Simulation summary

AlInPSb (Pmm2, #25), uniaxial strain ∥ [001]: -3% / DFT (LDA) / lowest optical phonon at the zone centre (negative if imaginary) 63.88 cm⁻¹
GeSe, freestanding sheet / DFT-PBEsol / lowest optical phonon at the zone centre (negative if imaginary) 71.31 cm⁻¹